Computed values

Task: estimate the r²SCAN result for Ag3Pb2Ge3P6 in I-43m.
Answer: ΔHf -0.05 eV/atom

Task: estimate the r²SCAN result for cobalt germanide (Co3Ge) in Cmcm.
Answer: calculated density 9.17 g cm⁻³, energy above the convex hull of competing phases 60 meV per atom, cohesive energy 4.51 eV/atom and Fermi-level density of states 0.55 per eV per atom

Task: estimate the r2SCAN+rVV10 result for K6YZr4Se10 in R3m (remark: the magnetic order is undecided).
Answer: magnetization M 0.04 μB/atom

Q: What does r²SCAN give for La3Al2B3O12 in Ia-3d?
A: The magnetization M is 0.00 μB/atom.

Task: estimate the PBEsol result for RuRh2 intermetallic in P-3m1.
Answer: bulk modulus B 310 GPa

Q: What does r²SCAN give for Hf2AsTe in P6_3/mmc?
A: The ΔHf is -0.92 eV/atom.

Q: What does r²SCAN give for Ba4Tb8Rh14Ir9 intermetallic in P2/m?
A: The bulk modulus B is 129 GPa.

Q: What does r2SCAN+rVV10, against HSE06's band edges give for H at an interstitial site in Be2SnSiAs4 in Pc?
A: The energy separation between the deepest defect level and the nearest band edge is 0.40 eV, the donor ionization energy is 0.61 eV, the acceptor ionization energy is 0.40 eV and the formation energy of H_i⁺ at the VBM is 1.54 eV.